First-principles data

* Cd4HgSeTe4(010) surface (No. 44), 11.4 Å film: TASK EA 3.9 eV